## Al3Zr [Pm-3m], Zr_Al-V_Al pair
DFT (PBEsol) results
remark: not checked against measurements
pair binding energy (energy cost of separating the pair) for Al vacancy and Zr on Al's site: -0.06 eV

## Cu2Al3 [P-3m1], Cu–Al vacancy pair
DFT (PBEsol) results
remark: not checked against measurements; its lowest form is 2 × Cu vacancy plus Cu on Al's site
pair binding energy (energy cost of separating the pair) for 2 × Cu vacancy and Cu on Al's site: 0.27 eV

## OsSi [Pm-3m], Si_Os-V_Os pair
RPBE results
remark: not checked against measurements; its lowest form is 2 × Os vacancy plus Si interstitial
pair binding energy (energy cost of separating the pair) for 2 × Os vacancy and Si interstitial: 4.69 eV

## a vacancy of S beside a vacancy of S across the layer in free-standing monolayer 2H-WS2
hybrid DFT (HSE06) results
remark: not checked against measurements
pair binding energy (energy cost of separating the pair) for neutral defects: 0.17 eV

## Al on B's site beside a vacancy of N in free-standing monolayer h-BN
rev-vdW-DF2 results
remark: not checked against measurements
pair binding energy (energy cost of separating the pair) for neutral defects: 2.99 eV

## Al2La [Fd-3m], La on Al's site paired with one Al vacancy
DFT (r2SCAN) results
remark: not checked against measurements
pair binding energy (energy cost of separating the pair) for Al vacancy and La on Al's site: 0.81 eV

## Al2Sc [Fd-3m], Al–Sc vacancy pair
DFT (r2SCAN) results
remark: not checked against measurements
pair binding energy (energy cost of separating the pair) for Al vacancy and Sc vacancy: 0.23 eV

## in-plane P_Se + V_Se pair in a suspended 2H-WSe2 monolayer
hybrid DFT (HSE06) results
remark: not checked against measurements
pair binding energy (energy cost of separating the pair) for neutral defects: 0.10 eV

## Al3Hf [I4/mmm], Hf_Al-V_Al pair, Strukturbericht D0_22
DFT (r2SCAN) results
remark: not checked against measurements; its lowest form is Hf vacancy plus 2 × Hf on Al's site
pair binding energy (energy cost of separating the pair) for Hf vacancy and 2 × Hf on Al's site: 1.66 eV

## Zr2Si [I4/mcm], Si_Zr-V_Zr pair
RPBE results
remark: not checked against measurements; its lowest form is Si vacancy plus 2 × Si on Zr's site
pair binding energy (energy cost of separating the pair) for Si vacancy and 2 × Si on Zr's site: 1.62 eV

## Al5Mo [R-3c], Mo_Al-V_Al pair
DFT (PBEsol) results
remark: not checked against measurements
pair binding energy (energy cost of separating the pair) for Al vacancy and Mo on Al's site: 0.03 eV

## in-plane C_S + V_S pair in a suspended 2H-MoS2 monolayer
r2SCAN+rVV10 results
remark: not checked against measurements
pair binding energy (energy cost of separating the pair) for neutral defects: -0.05 eV

## Al3Ti [I4/mmm], Al on Ti's site paired with one Ti vacancy, D022 structure
RPBE results
remark: not checked against measurements
pair binding energy (energy cost of separating the pair) for Ti vacancy and Al on Ti's site: 0.09 eV

## Al3Li [Pm-3m], Al-Li divacancy
RPBE results
remark: not checked against measurements; its lowest form is 2 × Li vacancy plus Li on Al's site
pair binding energy (energy cost of separating the pair) for Li vacancy and Al vacancy: 0.00 eV

## PtAl2 [Fm-3m], Pt–Al vacancy pair
DFT (r2SCAN) results
remark: not checked against measurements
pair binding energy (energy cost of separating the pair) for Al vacancy and Pt vacancy: 0.37 eV

## vacancy of Se beside a vacancy of Se across the layer in free-standing monolayer 2H-MoSe2
r2SCAN+rVV10 results
remark: not checked against measurements
pair binding energy (energy cost of separating the pair) for neutral defects: 0.38 eV

## Ti5Si3 [P63/mcm], Ti on Si's site paired with one Si vacancy
DFT (PBEsol) results
remark: not checked against measurements
pair binding energy (energy cost of separating the pair) for Si vacancy and Ti on Si's site: 0.31 eV

## HfSi2 [Cmcm], Si_Hf-V_Hf pair
RPBE results
remark: not checked against measurements
pair binding energy (energy cost of separating the pair) for Hf vacancy and Si on Hf's site: 0.00 eV

## CoSi [P213], Co–Si vacancy pair
DFT (PBEsol) results
remark: not checked against measurements
pair binding energy (energy cost of separating the pair) for Si vacancy and Co vacancy: 0.30 eV

## CoSi2 [Fm-3m], Co on Si's site paired with one Si vacancy
DFT (r2SCAN) results
remark: not checked against measurements; its lowest form is 2 × Si vacancy plus Co interstitial
pair binding energy (energy cost of separating the pair) for 2 × Si vacancy and Co interstitial: 0.87 eV

## Ta2Si [I4/mcm], Si on Ta's site paired with one Ta vacancy
DFT (PBEsol) results
remark: not checked against measurements
pair binding energy (energy cost of separating the pair) for Ta vacancy and Si on Ta's site: 0.70 eV

## a vacancy of Se beside a vacancy of Se in the same plane in free-standing monolayer 1T-ZrSe2
r2SCAN+rVV10 results
remark: depends on the cell's size; not checked against measurements
pair binding energy (energy cost of separating the pair) for neutral defects: -0.25 eV

## IrSi [Pnma], Ir-Si divacancy
DFT (r2SCAN) results
remark: not checked against measurements; the perfect crystal would probably distort at 0 K; the crystal distorts easily, so it may depend on the cell; may not be converged with the cell's size
pair binding energy (energy cost of separating the pair) for Si vacancy and Ir vacancy: 0.61 eV

## Mo [Im-3m], Mo di-vacancy
RPBE results
remark: not checked against measurements
pair binding energy (energy cost of separating the pair) for 2 × Mo vacancy: 0.10 eV